First-principles data

compound  space group  system  theory  binding energy of the loosest Na atom [eV]  voltage for the loosest Na atom [V]  volume that the loosest Na atom takes up [Å³]  change of the cell's net moment with one Na atom removed [μB]
triclinic Na7LiGe2O8  P1, triclinic  element: Na  r2SCAN  4.17  4.17  -5.6  1